Calculated properties

solid Mn(tmeda)(C4H14NSi2)2 (C4H14NSi2 has SMILES C[SiH](C)[N-][SiH](C)C), molecular crystal, space group P21/c, 4 formula units per primitive cell by r2SCAN+rVV10//rev-vdW-DF2 (remark: the same calculation in rev-vdW-DF2 missed its lab check on differences between like compounds) -> static sublimation energy without vibrational contributions 146.3 kJ/mol, heat of sublimation at 298 K (approximated as static energy − 2RT) 141.4 kJ/mol
solid Y(C17H29)(C8H8), molecular crystal, space group P21/c, 4 formula units per primitive cell by r2SCAN+rVV10//rev-vdW-DF2 (remark: the same calculation in rev-vdW-DF2 missed its lab check on differences between like compounds) -> static sublimation energy without vibrational contributions 141.9 kJ/mol, heat of sublimation at 298 K (approximated as static energy − 2RT) 137.0 kJ/mol